Calculated properties

* Co3CdN (space group Pm-3m): PET-OMat-S (machine-learned potential) lowest zone-centre optic mode frequency (negative when imaginary) 147.8 cm^-1
* Cd3ZnSe4 (space group Amm2), +2.4% shear strain between [010] and [100]: DFT-PBEsol strain energy 0.495 meV atom⁻¹, shear stress 0.248 GPa
* monoclinic ordered Zn0.5Hg0.5Se (space group Cm), -1% uniaxial strain along [001]: DFT-PBEsol lowest zone-centre optic mode frequency (negative when imaginary) 19.31 cm^-1
* β-V2N (space group P-31m): DFT-r2SCAN electronic DOS in a window of about ±0.4 eV centered on the Fermi energy 0.576 states/eV per atom, ω_max(Γ) of the simulation cell 672.5 cm^-1
* tetragonal InSb2O4Br (space group P4/mmm): DFT-HSE06 calculated band gap 1.85 eV
* orthorhombic Ru3Rh (space group Pmm2): r2SCAN+rVV10 cell volume per atom 13.4 Å³ per atom
* trigonal KLaHgBr6 (space group P312), at 1 GPa: DFT-HSE06 calculated band gap 3.32 eV
* tetragonal La3FeGe (space group P4mm), on the lattice of La3FeSn: r2SCAN+rVV10 electronic DOS in a window of about ±0.2 eV centered on the Fermi energy 0.493 states/eV per atom
* cubic ZrTa3C4 (space group Pm-3m): DFT-PBEsol electron-phonon interaction constant lambda 0.684, mean free path of electrons at room temperature 5.291 nm
* cubic HfRuNiAl (space group F-43m): DFT (LDA) cell volume per atom 14.0 Å³ per atom
* ScHfIr2 (space group Fm-3m): rev-vdW-DF2 electronic DOS in a window of about ±0.2 eV centered on the Fermi energy 0.788 states/eV per atom, Fermi-surface average of v_F 4.955 10⁵ m/s
* hexagonal Pd2Ge (space group P-62m): DFT-PBEsol lowest zone-centre optic mode frequency (negative when imaginary) 61.52 cm^-1
* orthorhombic PtPd (space group Pmmn): r2SCAN+SOC electronic DOS in a window of about ±0.2 eV centered on the Fermi energy 1.685 states/eV per atom, Fermi-surface average of v_F 2.526 10⁵ m/s
* hexagonal Y2AgAuTe (space group P-6m2), at 1.5 GPa: HISS calculated band gap 0.00 eV
* tetragonal LaNi2As2 (space group I4/mmm): DFT-r2SCAN (remark: without LO-TO splitting) highest phonon wavenumber at q = 0 (without LO–TO splitting) 237 cm^-1
* RuPSe (space group P21/c): PET-OMAD-S (machine-learned potential) Voigt–Reuss–Hill shear modulus 104.4 GPa, polycrystalline Young's modulus (Hill) 256.7 GPa, Voigt-Reuss-Hill Poisson ratio ν_VRH 0.230, longitudinal wave velocity of the polycrystalline aggregate 6.390 km/s, transverse acoustic velocity v_T in polycrystalline form 3.784 km/s, elastic-constant Debye temperature T_D 495.0 K
* MnF3 (space group R-3c), on the lattice of CoF3: TM magnetic moment 1.00 μB/atom
* orthorhombic TaTiW (space group Imma), on the lattice of ZrTiW: DFT-PBEsol electronic DOS in a window of about ±0.2 eV centered on the Fermi energy 0.996 states/eV per atom, isotropically averaged Drude plasma energy 3.466 eV, direction-averaged ρλ 12.12 10⁻¹⁶ Ω m²
* orthorhombic ordered MgS0.6Se0.2Te0.2 (space group Imm2): PET-MAD-S 1.6 (machine-learned potential) lowest zone-centre optic mode frequency (negative when imaginary) 55.09 cm^-1
* orthorhombic AgCd2InSe2S2 (space group Fmm2), on the lattice of NaCd2InSe2S2: HSE12 calculated direct gap E_g,dir 1.660 eV
* rhombohedral Bi3AsSe3Te3 (space group R3m): DFT (LDA) ΔE_f -0.21 eV atom⁻¹
* BaMnAs (space group P4/nmm): DFT-PBEsol ρ 5.718 g/cm³, average nearest-neighbour interatomic distance 2.664 Å, a 3.891 Å, lattice parameter c 10.25 Å, ⟨d⟩ from the As site to its 4 NNs 2.402 Å
* orthorhombic ordered InSBr0.5I0.5 (space group Pmm2): rVV10 cell volume per atom 29.1 Å³ per atom
* trigonal MgBeZn2S4 (space group P3m1): LDA (VWN) calculated direct gap E_g,dir 2.513 eV
* tetragonal Sc4RhIn (space group P4/mmm): DFT-r2SCAN (remark: without LO-TO splitting) highest phonon wavenumber at q = 0 (without LO–TO splitting) 270 cm^-1
* hexagonal SrPd3Au2 (space group P6/mmm): DFT-r2SCAN electronic DOS in a window of about ±0.2 eV centered on the Fermi energy 0.499 states/eV per atom, isotropically averaged Drude plasma energy 4.113 eV, intraband plasma frequency ω_p (E ∥ ab) 3.337 eV, Drude ħω_p (c-axis component) 5.337 eV, direction-averaged ρλ 17.89 10⁻¹⁶ Ω m², bulk resistivity × MFP, basal plane 21.95 10⁻¹⁶ Ω m²
* hcp iron (space group P63/mmc), -0.75% biaxial strain in the (11-20) plane: EAM (force field) (remark: without LO-TO splitting) highest phonon wavenumber at q = 0 (without LO–TO splitting) 253 cm^-1
* monoclinic ordered In0.6Ga0.2Al0.2As (space group Cm): AM05 ΔE_f -0.26 eV atom⁻¹
* trigonal Hf3C2N (space group P-3m1), +5.4% shear strain between [0001] and [1-100]: DFT-r2SCAN (remark: without LO-TO splitting) highest phonon wavenumber at q = 0 (without LO–TO splitting) 683 cm^-1
* tetragonal Ti4Ru (space group I4/m), on the lattice of Zr4Ru: DFT-PBEsol electronic DOS in a window of about ±0.2 eV centered on the Fermi energy 1.685 states/eV per atom
* orthorhombic TiMo3B4 (space group Pmm2): DFT-HSE06 electronic DOS in a window of about ±0.2 eV centered on the Fermi energy 0.280 states/eV per atom, Voigt–Reuss–Hill shear modulus 227.4 GPa, polycrystalline Young's modulus (Hill) 549.5 GPa, Voigt-Reuss-Hill Poisson ratio ν_VRH 0.208, longitudinal wave velocity of the polycrystalline aggregate 8.915 km/s, transverse acoustic velocity v_T in polycrystalline form 5.410 km/s
* AgZnAlS3 (space group Cm), on the lattice of AgZnGaS3: GW (G0W0 from HSE06) calculated band gap 2.90 eV